Calculated properties

## TaCl4 (C2/m), Sb substituting for Ta, 1 in 12
r2SCAN+D3(BJ) results
substitution energy: 3.50 eV

## La2Zn6Ge3 (P-62m), zinc-site indium (7-fold site), site fraction 1/18
AM05 results
remark: doubtful: it includes the strain energy of another functional's geometry
substitution energy: 0.53 eV

## zinc-blende LiBr, bromine-site tellurium, site fraction 1/27
HSE results
substitution energy: 3.29 eV

## YAu2Si2 (I4/mmm), silicon-site indium, site fraction 1/10
GGA-PBEsol results
substitution energy: 0.70 eV

## Cu2CdSnTe4 (I-42m), Zr substituting for Cd, 1 in 4
r²SCAN results
remark: doubtful
substitution energy: -0.26 eV

## Hf5GaSb3 (P63/mcm), gallium-site aluminum, site fraction 1/4
OFR2 results
remark: doubtful: it includes the strain energy of another functional's geometry
substitution energy: 0.66 eV

## Ag3PSe4 (Pmn21), silver-site gold (site 2 of 2), site fraction 1/12
DFT-LDA results
remark: doubtful: it includes the strain energy of another functional's geometry
substitution energy: 0.63 eV

## Zr2TiGeO8 (P2), germanium-site aluminum, site fraction 1/4
GGA-PBEsol results
substitution energy: -1.27 eV

## GeSi2 (P-3m1), Sb substituting for Ge (next to 4 Ge), 1 in 16
OFR2 results
remark: doubtful: it includes the strain energy of another functional's geometry
substitution energy: 1.04 eV

## V5B2Ge (Fmmm), Ga substituting for Ge, 1 in 4
HSE results
substitution energy: 1.22 eV

## MgAgAs-type TiPtGe, germanium-site lead, site fraction 1/8
optB86b-vdW results
remark: doubtful: it includes the strain energy of another functional's geometry
substitution energy: 1.45 eV

## TiRuNiAl (F-43m), nickel-site copper, site fraction 1/8
SevenNet-l3i5 (machine-learned potential) results
substitution energy: 0.74 eV

## BiAsSe (Pnma), arsenic-site tin, site fraction 1/8
r2SCAN+SOC results
remark: doubtful: it includes the strain energy of another functional's geometry
substitution energy: 0.39 eV

## V6MoRu (P4/mmm), Mn substituting for V (site 1 of 3), 1 in 24
r²SCAN results
substitution energy: -0.17 eV

## chalcopyrite AgGaSe2 (I-42d), silver-site cadmium, site fraction 1/10
mBEEF results
remark: doubtful: it includes the strain energy of another functional's geometry
substitution energy: 0.39 eV

## Be4CoAl (F-43m), cobalt-site nickel, site fraction 1/8
r²SCAN results
substitution energy: 0.20 eV

## L21 HfNi2Al, hafnium-site gallium, site fraction 1/8
r²SCAN results
substitution energy: 1.04 eV

## MgB4 (Pnma), magnesium-site copper, site fraction 1/8
MACE-MPA-0 (machine-learned potential) results
substitution energy: 1.28 eV

## SrCa5S6 (C2/m), Bi substituting for S (site 1 of 2), 1 in 18
r2SCAN+D3(BJ) results
substitution energy: 5.16 eV

## La3Pd2NiSn3 (P31m), Sb substituting for Sn, 1 in 9
PET-OMAD-S (machine-learned potential) results
substitution energy: -0.16 eV

## Na2CaSnBr6 (R3), sodium-site magnesium (site 2 of 2), site fraction 1/6
GGA-PBEsol results
substitution energy: 1.51 eV

## BaZrAs2O8 (C2/m), barium-site strontium, site fraction 1/4
N12 results
remark: doubtful: it includes the strain energy of another functional's geometry
substitution energy: 0.40 eV

## Co3PdNi6 (P21/m), Ag substituting for Pd, 1 in 4
MACE-MPA-0 (machine-learned potential) results
substitution energy: 0.70 eV

## Ba3Zn2Sn2 (C2/m), zinc-site mercury, site fraction 1/8
r2SCAN+SOC results
remark: doubtful: it includes the strain energy of another functional's geometry
substitution energy: -0.75 eV

## CrHfCN (Cm), chromium-site vanadium, site fraction 1/8
r2SCAN+rVV10 results
remark: doubtful: it includes the strain energy of another functional's geometry
substitution energy: -0.62 eV

## GaPO2S2 (P1), sulfur-site iodine (site 1 of 2), site fraction 1/12
HSE results
substitution energy: 2.05 eV

## Y2RuAgC (P4/mmm), Pt substituting for Ag, 1 in 6
r2SCAN+SOC results
remark: doubtful: it includes the strain energy of another functional's geometry
substitution energy: -1.22 eV

## SrPdBi2O6 (R3), palladium-site silver, site fraction 1/4
HSE results
remark: doubtful: it includes the strain energy of another functional's geometry
substitution energy: 1.05 eV

## Hf2PtGa2 (C2/m), hafnium-site yttrium (10-fold site), site fraction 1/12
HSE results
substitution energy: -0.21 eV

## Ba2Au4Sn3Sb (C222), barium-site calcium, site fraction 1/6
r²SCAN results
remark: doubtful: it includes the strain energy of another functional's geometry
substitution energy: 0.83 eV

## fluorite-type NiSi2, nickel-site beryllium, site fraction 1/8
HSE results
substitution energy: 2.27 eV

## Y4As3Te (Pmmm), tellurium-site iodine, site fraction 1/4
GGA-PBEsol results
remark: doubtful
substitution energy: 0.85 eV